Crystal, Theory, Remark, Zn_Ru–V_Ru pair migration barrier along [1-100] [eV], Zn_Ru–V_Ru pair migration barrier along [22-4-3] [eV], Zn interstitial(cy) migration barrier along [1-100] [eV], Zn interstitial(cy) migration barrier along [22-4-3] [eV]
Zn diffusion along the (11-24)[1-100] symmetric tilt grain boundary in hcp Ru, r2SCAN meta-GGA, this method missed its lab check, 1.63, 1.67, 2.19, 1.86